r²SCAN+rVV10 gives PbBi2HgTe4 [R-3m] a magnetic moment per atom of 0.00 μ_B/atom.
r²SCAN gives M'-HoTaO4 (remark: 4f moments left out) a magnetic moment per atom of 0.00 μ_B/atom.
r²SCAN gives BaOsO3 [Pm-3m] a magnetic moment per atom of 0.00 μ_B/atom.
r²SCAN gives BaB8O6 [C2/m] a magnetic moment per atom of 0.00 μ_B/atom.
r²SCAN predicts that SrAlSiF [P3m1] has a magnetic moment per atom of 0.00 μ_B/atom.
r²SCAN+rVV10 predicts that elpasolite Cs2NaScF6 [Fm-3m] has a magnetic moment per atom of 0.00 μ_B/atom.
r²SCAN predicts that La4Mg [I4/m] has a magnetic moment per atom of 0.00 μ_B/atom.
r²SCAN gives NaBiTeS [R3m] a magnetic moment per atom of 0.00 μ_B/atom.
r²SCAN predicts that Y4PtTe3 [Pm-3m] has a magnetic moment per atom of 0.17 μ_B/atom.
r²SCAN gives CaCu2Ge2 [I4/mmm] a magnetic moment per atom of 0.00 μ_B/atom.
r²SCAN+rVV10 gives defect chalcopyrite MgGa2Se4 a magnetic moment per atom of 0.00 μ_B/atom.
r²SCAN+rVV10 predicts that Cs2K8U5O20 [Pmmn] has a magnetic moment per atom of 0.00 μ_B/atom.
r²SCAN gives GdMn2H6 [F-43m] a magnetic moment per atom of 0.00 μ_B/atom.
r²SCAN+rVV10 predicts that HgIn2Se4 [Pc] has a magnetic moment per atom of 0.00 μ_B/atom.
r²SCAN predicts that Cu2SiSe4 [I-4] has a magnetic moment per atom of 0.00 μ_B/atom.
GGA-PBE gives Ba3La2Ge3 [P6_3/mcm] a magnetic moment per atom of 0.00 μ_B/atom.